wurtzite GaN (P63mc), Br on N's site; r2SCAN with HSE06 band edges (remark: further charges may be stable); (+2/+1) charge transition level above the VBM 3.09 eV; (+2/+1) charge transition level below the CBM 0.11 eV; (+1/0) charge transition level above the VBM 3.17 eV; (+1/0) charge transition level below the CBM 0.03 eV